Simulation summary

Compound & Space group & Case & Functional & Remark & Result \\
\hline
ordered In$_{0.25}$Al$_{0.75}$P & No. 215 & substitutional K on the In site, atomically ordered alloy & r2SCAN & this charge state isn't settled & Bader charge of the K atom in charge state +1 0.75 e \\
InN & - & substitutional K on the In site & r2SCAN & this charge state isn't settled & Bader charge of the K atom in charge state +1 0.78 e; Bader charge of the K atom in charge state 0 0.76 e \\
stibnite Sb$_{2}$S$_{3}$ & No. 62 & K at an interstitial site & r2SCAN+rVV10 & this charge state isn't settled & Bader charge of the K atom in charge state -1 0.76 e \\